Computed values

[DFT (PBEsol)] Cu₆TaVTe₈ in P-4m2: C13 = 20.84 GPa, C33 = 66.00 GPa, C44 = 22.21 GPa, Poisson's ratio (Voigt–Reuss–Hill average) = 0.242, polycrystalline P-wave velocity = 3.101 km s⁻¹, transverse wave speed c_T in a polycrystalline solid = 1.808 km s⁻¹
[PET-OMat-S (machine-learned potential)] Nb₈Ag in I4/mmm, under biaxial strain of -1% in the (001) plane: strain energy per atom = 2.318 meV/atom, avg. in-plane stress (+ = tension) = -2.060 GPa
[HSE06 hybrid DFT] BaIr2Cu in R3m: volume per atom = 22.5 Å³ per atom
[DFT (PBEsol)] ZrTiFeAl₃ in R3m: density of states N(E) averaged over approximately E_F ± 0.4 eV = 1.010 states/eV per atom, spin polarization P close to the Fermi level = -7.12 %, highest phonon frequency at q = 0 for the cell used in the calculation = 507.0 cm-1, maximum atom-resolved spin moment = 1.558 μ_B, Zr₂FeAl₃–Ti₂FeAl₃ mixing energy (R-3m endmembers as reference) = 7.254 meV/atom
[PBEsol+SOC] OsAlCl6 in R-3m (remark: not the ground state): magnetization M = 0.00 Bohr magnetons per atom
[DFT (PBEsol)] HfSi₄C₅ in P3m1: hole effective mass (harmonic mean over directions) = 0.708 m_0
[r2SCAN meta-GGA] BaSrW₂O₈ in I-4: volume per atom = 15.8 Å³ per atom
[r²SCAN-L] K₂CdSiSe₄ in I-4 (remark: doubtful): hole effective mass (harmonic mean over directions) = 1.770 m_0
[DFT (PBEsol)] ordered Cd₀.₅Zn₀.₅S in P-4m2: E_form = -0.70 eV/atom
[r²SCAN+SOC] Li₂CaThTe₄ in P2/m: calculated E_g^dir = 1.222 eV
[HSE06 hybrid DFT] CuAl4 in P-6m2: calculated band gap = 0.00 eV
[HSE06 hybrid DFT] Ag₂Ga₂STe₃ in C2, P = 4.5 GPa (remark: without LO-TO splitting): highest optical phonon frequency at Γ = 358 cm-1